{"compound": "orthorhombic TiPd3", "space_group": "Pmmn, No. 59", "method": "LAK", "remark": "doubtful: the average over energy may be far from the value at the Fermi level itself, and can even change the other way", "density of states within about 0.2 eV of the Fermi level [states/eV per atom]": 0.492}
{"compound": "tetragonal SrMgAg5", "space_group": "I-4m2, No. 119", "method": "DFT (PBEsol)", "density of states within about 0.2 eV of the Fermi level [states/eV per atom]": 0.395, "shear modulus (Hill average) [GPa]": 25.60, "Young's modulus (Hill average) [GPa]": 68.63, "elastic constant C11 [GPa]": 104.1, "elastic constant C12 [GPa]": 67.50, "elastic constant C13 [GPa]": 43.10}
{"compound": "Sr2ZrRuO6", "space_group": "I4/m", "method": "DFT-LDA", "density of states within about 0.2 eV of the Fermi level [states/eV per atom]": 0.307, "spin polarisation near the Fermi level [%]": -74.57, "largest spin moment on one atom [μB]": 1.044}
{"compound": "Hf2Co3NiSi4", "space_group": "C222", "method": "DFT (PBEsol)", "density of states within about 0.2 eV of the Fermi level [states/eV per atom]": 0.603, "shear modulus (Hill average) [GPa]": 103.8, "Young's modulus (Hill average) [GPa]": 265.7, "Poisson's ratio (Hill average)": 0.280, "longitudinal speed of sound in a polycrystal [km/s]": 6.152, "transverse speed of sound in a polycrystal [km/s]": 3.400}
{"compound": "cubic Mg6BiSbN", "space_group": "F-43m, No. 216", "system": "(001)-plane biaxial strain: +2%", "method": "DFT-LDA", "density of states within about 0.2 eV of the Fermi level [states/eV per atom]": 0.355}
{"compound": "orthorhombic RuPt2NiAl4", "space_group": "Cmmm, No. 65", "system": "(010)-plane biaxial strain: +1%", "method": "DFT-LDA", "density of states within about 0.2 eV of the Fermi level [states/eV per atom]": 0.403}
{"compound": "VCo7", "space_group": "P-6m2", "method": "TASK", "remark": "doubtful", "density of states within about 0.2 eV of the Fermi level [states/eV per atom]": 0.715, "spin polarisation near the Fermi level [%]": -68.28, "largest spin moment on one atom [μB]": 2.314}
{"compound": "hexagonal Ba4Pt2AuZn", "space_group": "P-6m2, No. 187", "method": "HSE06 hybrid DFT", "remark": "doubtful: the average over energy may be far from the value at the Fermi level itself, and can even change the other way", "density of states within about 0.2 eV of the Fermi level [states/eV per atom]": 0.591}
{"compound": "LaRuZn4", "space_group": "F-43m", "method": "rVV10", "density of states within about 0.2 eV of the Fermi level [states/eV per atom]": 0.657, "shear modulus (Hill average) [GPa]": 31.59, "Young's modulus (Hill average) [GPa]": 85.16, "elastic constant C11 [GPa]": 138.3, "elastic constant C12 [GPa]": 70.83, "elastic constant C44 [GPa]": 30.23}
{"compound": "HfPd2In", "space_group": "P4/mmm", "system": "+0.75% uniaxial strain along [100]", "method": "DFT-LDA", "density of states within about 0.2 eV of the Fermi level [states/eV per atom]": 0.507, "mean Fermi velocity [10⁵ m/s]": 4.056, "energy relative to the unstrained cell [meV/atom]": 0.268, "uniaxial stress, positive in tension [GPa]": 0.566}
{"compound": "tetragonal Mo3Pt5", "space_group": "P4/mmm, No. 123", "method": "HSE06 hybrid DFT", "density of states within about 0.2 eV of the Fermi level [states/eV per atom]": 0.500}
{"compound": "monoclinic Tl2NbBr6", "space_group": "C2/m, No. 12", "method": "MS-B86bl", "density of states within about 0.2 eV of the Fermi level [states/eV per atom]": 1.098}